Within rev-vdW-DF2, the reaction MoCp(CO)(NO)* → Mo(CO)(NO)* + (Cp)* on Mo(321) (remark: the barrier may be too low, as DFT didn't follow the whole path; the saddle is mainly another motion than the bond's breaking) is found to have a Mo-C distance in the transition state (breaking bond) of 3.54 Å, a magnitude of the transition state's imaginary frequency (rigid slab) of 41 cm-1, a net Bader charge on the adsorbate in the transition state of -2.93 e and a zero-point correction to the forward barrier of -0.17 eV.